Calculated properties

Compound	Case	Theory	Mean distance from Si to 4 C neighbours (for the defect's Si) [Å]
4H-SiC	Siᵢ center, 4H polytype, charge +4, C3v symmetry	HSE06 at r²SCAN's lattice	1.823